Calculated properties

- HCl adsorbed on Mo(110) precovered with 8.0 Cl per nm², 1.12 nm² cell: RPBE//rev-vdW-DF2 (remark: the same calculation in rev-vdW-DF2 missed its lab check on clean surfaces) surface binding energy of the adsorbate, Eb (negative if bound) 0.07 eV